Simulation summary

crystal & space group & case & theory & remark & formation energy [eV] \\
\hline
tetragonal PtPd$_{12}$Bi$_{3}$ & P4/mmm, #123 & neutral palladium vacancy (site 3 of 5), 32 atoms per supercell, pure elements as reference & PBEsol & - & 0.73 \\
Hf3Ta2NbC6 & P-1 & neutral Hf vacancy (site 1 of 2), 24-atom cell, from the pure elements & PBEsol & - & 7.01 \\
trigonal TiSn$_{4}$Se$_{10}$ & P-3m1, #164 & neutral interstitial hydrogen, 45 atoms per supercell, pure elements as reference & optB88-vdW & doubtful: it includes the strain energy of another functional's geometry & 0.67 \\
Na2PdO3 & C2/m & neutral Li interstitial, 36-atom cell, from the pure elements & r2SCAN & - & -0.43 \\
Ti4Pd5Zn & P4/mmm & neutral Ti vacancy (site 2 of 2), 40-atom cell, from the pure elements & r2SCAN & - & 1.78 \\
monoclinic ScIn$_{6}$GaN$_{8}$ & C2/m, #12 & neutral nitrogen vacancy (site 4 of 4), 32 atoms per supercell, pure elements as reference & LDA & doubtful: it includes the strain energy of another functional's geometry & 1.65 \\
trigonal Ni$_{6}$BSi$_{2}$ & P31m, #157 & neutral nickel on the silicon site, 27 atoms per supercell, pure elements as reference & PBEsol & - & 2.06 \\
monoclinic V$_{3}$NiO$_{8}$ & C2, #5 & neutral interstitial hydrogen, 24 atoms per supercell, pure elements as reference & PBEsol & - & -0.08 \\
orthorhombic barium indate (Ba$_{2}$In$_{2}$O$_{5}$) & Pmm2, #25 & neutral oxygen vacancy (site 2 of 4), 36 atoms per supercell, pure elements as reference & HSE06 & doubtful: it includes the strain energy of another functional's geometry & 3.55 \\
Mg2AgGeTe4 & I-42m & neutral Mg interstitial, 32-atom cell, from the pure elements & r2SCAN & - & -1.45 \\
trigonal K$_{3}$Nb$_{2}$BiO$_{9}$ & P-3m1, #164 & neutral niobium vacancy, 30 atoms per supercell, pure elements as reference & r2SCAN & - & 17.66 \\
triclinic CuAl$_{7}$ & P1, #1 & neutral aluminum vacancy (next to 11 Al and 1 Cu), in the copper-rich limit, using a cell of 32 atoms & PBEsol & - & 0.59 \\